Computed values

TaCr2S6 (C2/m) was studied in DFT-HSE06 (remark: doubtful: it includes the strain energy of another functional's geometry), where its E_f equals -0.88 eV per atom. Within HSEsol, MoRu3Si2 (P4/mmm) is found to have a theoretical bandgap energy of 0.00 eV.